| formula | system | functional | remark | result |
|---|---|---|---|---|
| amorphous Al2O3 with 7.2 F per nm² | I atom (bonded to Si) of intact adsorbed SiH2I2, coverage 0.90 per nm² | r2SCAN ΔSCF on r2SCAN+rVV10 geometries | not checked against measurements; one small patch, and a learned potential made the glass; the surface is metastable, as it has a lower form | I 3d5/2 binding energy minus that of I bonded to Si in gaseous SiH2I2 0.09 eV; ΔBE_initial(I 3d5/2) vs. I bonded to Si in SiH2I2(g) 0.82 eV; final-state term of ΔBE(I 3d5/2) vs. gas-phase SiH2I2 (reference I bonded to Si) -0.73 eV |
| adsorbate-free cubic-phase TaN(100) with structural distortion | I atom (bonded to Si, and to Ta of the surface; one of 2 alike) of intact adsorbed SiH2I2, surface coverage 0.65 nm⁻² | RPBE ΔSCF on r2SCAN+rVV10 geometries | not checked against measurements; the thin slab distorts; the surface is metastable, as it has a lower form; the slab is probably too thin, so it may be 0.4 eV off; at best metastable, as a reacted form is lower | I 3d5/2 BE shift (after adding the work function of the surface without adsorbates, reference: I attached to Si in SiH2I2 vapor) -3.01 eV |
| pristine W(110) | I atom (bonded to C, and to 2 W of the surface) of intact adsorbed EtI, surface coverage 0.88 nm⁻² | PBEsol ΔSCF on r2SCAN+rVV10 geometries | not checked against measurements; at best metastable, as a reacted form is lower | core-level I 3d5/2 binding-energy shift (relative to I bonded to C in gaseous EtI, after adding the adsorbate-free surface's work function) -0.70 eV |
| amorphous Si2N2O terminated with 1.7 NH2, 3.4 OH and 3.4 NH per nm² | I atom (bonded to Hf; accepting an H bond from N; one of 3 alike) of intact adsorbed HfI4, surface coverage 0.85 nm⁻² | r2SCAN ΔSCF on r2SCAN+rVV10 geometries | not checked against measurements; one small patch, and a learned potential made the glass; the surface is metastable, as it has a lower form; a bond of the surface opens | I 3d5/2 binding energy minus that of I bonded to Hf in gaseous HfI4 -2.52 eV; ΔBE_initial(I 3d5/2) vs. I bonded to Hf in HfI4(g) -1.68 eV; final-state term of ΔBE(I 3d5/2) vs. gas-phase HfI4 (reference I bonded to Hf) -0.84 eV |
| Cl-terminated Si(100)-(2×1) (one Cl per dimer atom) | I atom (bonded to Si of the surface) of reacted TiI4 (split into ClI3Ti (with Cl from the slab, with no bond to the surface) and I (on Si)), surface coverage 0.85 nm⁻² | PBEsol ΔSCF on r2SCAN+rVV10 geometries | not checked against measurements; other products may be lower | core-level I 3d5/2 binding-energy shift (relative to I bonded to Ti in gaseous titanium tetraiodide) -1.23 eV |
| pristine Mo(110) | I atom (in I3Ti; bonded to Ti, and to 3 Mo of the surface; one of 3 alike) of reacted TiI4 (split into I3Ti (on Mo) and I (on Mo)), surface coverage 0.89 nm⁻² | PBEsol ΔSCF on r2SCAN+rVV10 geometries | not checked against measurements; other products may be lower | core-level I 3d5/2 binding-energy shift (relative to I bonded to Ti in gaseous titanium tetraiodide, after adding the adsorbate-free surface's work function) -0.94 eV |